Calculated properties

tetragonal ordered Hf₁.₅Zr₀.₅Au (space group P4mm, #99) / DFT (r2SCAN) / number of electrons in occupied 5d states per Hf atom 3.0 / centre of gravity of the occupied Hf 5d states with respect to the Fermi energy -1.96 eV / number of electrons in occupied 4d states per Zr atom 3.1 / centre of gravity of the occupied Zr 4d states with respect to the Fermi energy -1.66 eV / number of electrons in occupied 5d states per Au atom 9.5 / centre of gravity of the occupied Au 5d states with respect to the Fermi energy -5.36 eV
monoclinic AlGa₆Pd (space group C2/m, #12) / DFT (r2SCAN) / number of electrons in occupied 3p states per Al atom 2.0 / centre of gravity of the occupied Al 3p states with respect to the Fermi energy -5.17 eV
monoclinic Cr₂Ti₄C₃As₃ (space group C2/c, #15) / DFT (r2SCAN) / number of electrons in occupied 3d states per Ti atom 2.9 / centre of gravity of the occupied Ti 3d states with respect to the Fermi energy -2.84 eV / number of electrons in occupied 3d states per Cr atom 5.0 / centre of gravity of the occupied Cr 3d states with respect to the Fermi energy -2.67 eV / number of electrons in occupied 2p states per C atom 3.4 / centre of gravity of the occupied C 2p states with respect to the Fermi energy -3.75 eV
tetragonal GaPt₃Ac₂Si₄ (space group P-4m2, #115) / DFT (r2SCAN) / number of electrons in occupied 6d states per Ac atom 2.4 / centre of gravity of the occupied Ac 6d states with respect to the Fermi energy -3.40 eV / number of electrons in occupied 5f states per Ac atom 0.5 / centre of gravity of the occupied Ac 5f states with respect to the Fermi energy -3.59 eV / number of electrons in occupied 5d states per Pt atom 8.9 / centre of gravity of the occupied Pt 5d states with respect to the Fermi energy -4.11 eV
trigonal KNiAu₃C₆N₆ (space group P312, #149) / DFT (r2SCAN) / number of electrons in occupied 2p states per C atom 2.6 / centre of gravity of the occupied C 2p states with respect to the top of the valence band -4.09 eV / number of electrons in occupied 2p states per N atom 3.7 / centre of gravity of the occupied N 2p states with respect to the top of the valence band -3.99 eV
RuIr2Te6 (space group C2/m) / DFT (r2SCAN) / number of electrons in occupied 5p states per Te atom 4.0 / centre of gravity of the occupied Te 5p states with respect to the Fermi energy -3.82 eV
hexagonal Pd₃Ca₇ (space group P6₃mc, #186) / DFT (r2SCAN) / number of electrons in occupied 4d states per Pd atom 9.7 / centre of gravity of the occupied Pd 4d states with respect to the Fermi energy -2.95 eV
monoclinic Ru₁₁RhBa₂₀O₄₈ (space group Pm, #6) / DFT (r2SCAN) / number of electrons in occupied 5p states per Ba atom 5.9 / centre of gravity of the occupied Ba 5p states with respect to the Fermi energy -12.25 eV / number of electrons in occupied 4d states per Rh atom 7.2 / centre of gravity of the occupied Rh 4d states with respect to the Fermi energy -2.86 eV / number of electrons in occupied 4d states per Ru atom 5.6 / centre of gravity of the occupied Ru 4d states with respect to the Fermi energy -4.79 eV
triclinic C₂₄H₂₂ClNO₃ (space group P1, #1) / r2SCAN+rVV10 / number of electrons in occupied 2p states per C atom 2.8 / centre of gravity of the occupied C 2p states with respect to the top of the valence band -4.90 eV / number of electrons in occupied 1s states per H atom 0.7 / centre of gravity of the occupied H 1s states with respect to the top of the valence band -5.57 eV / number of electrons in occupied 2p states per O atom 4.4 / centre of gravity of the occupied O 2p states with respect to the top of the valence band -3.84 eV
tetragonal Ag₂Ca₃ (space group P4/mbm, #127) / DFT (r2SCAN) / number of electrons in occupied 4d states per Ag atom 9.9 / centre of gravity of the occupied Ag 4d states with respect to the Fermi energy -5.06 eV
tetragonal Ga₃InMg₄Ba₂ (space group P-4m2, #115) / DFT (r2SCAN) / number of electrons in occupied 5p states per Ba atom 6.0 / centre of gravity of the occupied Ba 5p states with respect to the Fermi energy -13.57 eV / number of electrons in occupied 5s states per In atom 1.5 / centre of gravity of the occupied In 5s states with respect to the Fermi energy -5.20 eV / number of electrons in occupied 5p states per In atom 2.8 / centre of gravity of the occupied In 5p states with respect to the Fermi energy -1.80 eV
orthorhombic Au₅RhMg₆ (space group Cmmm, #65) / DFT (r2SCAN) / number of electrons in occupied 4d states per Rh atom 9.0 / centre of gravity of the occupied Rh 4d states with respect to the Fermi energy -1.91 eV / number of electrons in occupied 5d states per Au atom 9.8 / centre of gravity of the occupied Au 5d states with respect to the Fermi energy -5.11 eV
orthorhombic MgCO₃ (space group Pnma, #62) / DFT (r2SCAN) / number of electrons in occupied 2p states per C atom 1.4 / centre of gravity of the occupied C 2p states with respect to the top of the valence band -6.32 eV / number of electrons in occupied 2p states per O atom 4.9 / centre of gravity of the occupied O 2p states with respect to the top of the valence band -3.44 eV
Rb3YSb2Se6 (space group C2/m) / r2SCAN+rVV10 / number of electrons in occupied 4p states per Se atom 4.8 / centre of gravity of the occupied Se 4p states with respect to the top of the valence band -2.02 eV
tetragonal CuBaSb (space group I4₁md, #109) / r2SCAN+rVV10 / number of electrons in occupied 5p states per Sb atom 4.6 / centre of gravity of the occupied Sb 5p states with respect to the top of the valence band -2.07 eV
hexagonal Ga₃V₂Hf₃ (space group P6₃/mcm, #193) / DFT (r2SCAN) / number of electrons in occupied 5d states per Hf atom 3.0 / centre of gravity of the occupied Hf 5d states with respect to the Fermi energy -1.77 eV / number of electrons in occupied 3d states per V atom 3.8 / centre of gravity of the occupied V 3d states with respect to the Fermi energy -1.25 eV / number of electrons in occupied 4s states per Ga atom 1.1 / centre of gravity of the occupied Ga 4s states with respect to the Fermi energy -6.65 eV
hexagonal Al₉Ga₃SrO₁₉ (space group P6₃/mmc, #194) / DFT (r2SCAN) / number of electrons in occupied 2p states per O atom 5.1 / centre of gravity of the occupied O 2p states with respect to the top of the valence band -2.98 eV
monoclinic MoRb₂CsF₆ (space group P2₁/c, #14) / r2SCAN+U / number of electrons in occupied 5p states per Cs atom 5.9 / centre of gravity of the occupied Cs 5p states with respect to the top of the valence band -7.65 eV / number of electrons in occupied 4p states per Rb atom 6.0 / centre of gravity of the occupied Rb 4p states with respect to the top of the valence band -10.03 eV / number of electrons in occupied 4d states per Mo atom 3.9 / centre of gravity of the occupied Mo 4d states with respect to the top of the valence band -2.34 eV
cubic Zn₄Ir₄Sr₃ (space group I-43m, #217) / DFT (r2SCAN) / number of electrons in occupied 5d states per Ir atom 8.5 / centre of gravity of the occupied Ir 5d states with respect to the Fermi energy -2.29 eV / number of electrons in occupied 3d states per Zn atom 10 / centre of gravity of the occupied Zn 3d states with respect to the Fermi energy -6.96 eV
monoclinic FeV₂Ti₈ (space group C2/m, #12) / DFT (r2SCAN) / number of electrons in occupied 3d states per Ti atom 3.0 / centre of gravity of the occupied Ti 3d states with respect to the Fermi energy -1.39 eV / number of electrons in occupied 3d states per V atom 3.9 / centre of gravity of the occupied V 3d states with respect to the Fermi energy -1.34 eV / number of electrons in occupied 3d states per Fe atom 6.9 / centre of gravity of the occupied Fe 3d states with respect to the Fermi energy -2.19 eV
CaPtSbO6 (space group P-31c) / DFT (r2SCAN) / number of electrons in occupied 5d states per Pt atom 7.3 / centre of gravity of the occupied Pt 5d states with respect to the Fermi energy -4.22 eV / number of electrons in occupied 5s states per Sb atom 0.7 / centre of gravity of the occupied Sb 5s states with respect to the Fermi energy -8.02 eV / number of electrons in occupied 5p states per Sb atom 1.0 / centre of gravity of the occupied Sb 5p states with respect to the Fermi energy -4.98 eV
tetragonal Pt₄CaBa₂Sb₃ (space group P-4m2, #115) / r2SCAN+rVV10 / number of electrons in occupied 5p states per Ba atom 6.0 / centre of gravity of the occupied Ba 5p states with respect to the Fermi energy -13.62 eV / number of electrons in occupied 5d states per Pt atom 9.3 / centre of gravity of the occupied Pt 5d states with respect to the Fermi energy -3.31 eV / number of electrons in occupied 5s states per Sb atom 1.7 / centre of gravity of the occupied Sb 5s states with respect to the Fermi energy -10.00 eV
PuPtH6 (space group R-3m) / DFT (r2SCAN) / number of electrons in occupied 1s states per H atom 1.1 / centre of gravity of the occupied H 1s states with respect to the Fermi energy -6.05 eV
TaMo (space group P21/m) / DFT (r2SCAN) / number of electrons in occupied 5d states per Ta atom 3.9 / centre of gravity of the occupied Ta 5d states with respect to the Fermi energy -2.15 eV / number of electrons in occupied 4d states per Mo atom 5.3 / centre of gravity of the occupied Mo 4d states with respect to the Fermi energy -2.15 eV
Dy3Ru2Ge3 (space group Cmcm) / DFT (r2SCAN) / number of electrons in occupied 5d states per Dy atom 2.1 / centre of gravity of the occupied Dy 5d states with respect to the Fermi energy -2.27 eV / number of electrons in occupied 4d states per Ru atom 7.4 / centre of gravity of the occupied Ru 4d states with respect to the Fermi energy -2.18 eV / number of electrons in occupied 4s states per Ge atom 1.3 / centre of gravity of the occupied Ge 4s states with respect to the Fermi energy -8.92 eV
Ga4Bi3As (space group R3m) / r2SCAN+rVV10 / number of electrons in occupied 4s states per Ga atom 1.2 / centre of gravity of the occupied Ga 4s states with respect to the Fermi energy -6.80 eV / number of electrons in occupied 4p states per Ga atom 1.9 / number of electrons in occupied 6s states per Bi atom 1.5 / centre of gravity of the occupied Bi 6s states with respect to the Fermi energy -11.34 eV / number of electrons in occupied 6p states per Bi atom 3.2
monoclinic Sn₂Sr₈Ge (space group C2/m, #12) / DFT (r2SCAN) / number of electrons in occupied 5s states per Sn atom 1.7 / centre of gravity of the occupied Sn 5s states with respect to the Fermi energy -7.03 eV / number of electrons in occupied 5p states per Sn atom 4.4 / centre of gravity of the occupied Sn 5p states with respect to the Fermi energy -1.61 eV / number of electrons in occupied 4s states per Ge atom 1.8 / centre of gravity of the occupied Ge 4s states with respect to the Fermi energy -7.84 eV
hexagonal Bi₃CuNd₅ (space group P6₃/mcm, #193) / r2SCAN+rVV10 / number of electrons in occupied 6p states per Bi atom 3.6 / centre of gravity of the occupied Bi 6p states with respect to the Fermi energy -2.58 eV
LaAgAu (space group P-6m2) / DFT (r2SCAN) / number of electrons in occupied 5d states per Au atom 9.6 / centre of gravity of the occupied Au 5d states with respect to the Fermi energy -4.68 eV
orthorhombic Bi₂AuPd₅ (space group Pmma, #51) / DFT (r2SCAN) / number of electrons in occupied 6p states per Bi atom 3.1 / centre of gravity of the occupied Bi 6p states with respect to the Fermi energy -4.09 eV
tetragonal TcRb₂I₅Br (space group I4mm, #107) / r2SCAN+rVV10 / number of electrons in occupied 4p states per Br atom 5.4 / centre of gravity of the occupied Br 4p states with respect to the top of the valence band -2.25 eV
monoclinic InKRb₂Cl₆ (space group P2₁/c, #14) / r2SCAN+rVV10 / number of electrons in occupied 4p states per Rb atom 6.0 / centre of gravity of the occupied Rb 4p states with respect to the top of the valence band -8.19 eV / number of electrons in occupied 3p states per K atom 6.0 / centre of gravity of the occupied K 3p states with respect to the top of the valence band -10.92 eV / number of electrons in occupied 5s states per In atom 0.8 / centre of gravity of the occupied In 5s states with respect to the top of the valence band -5.59 eV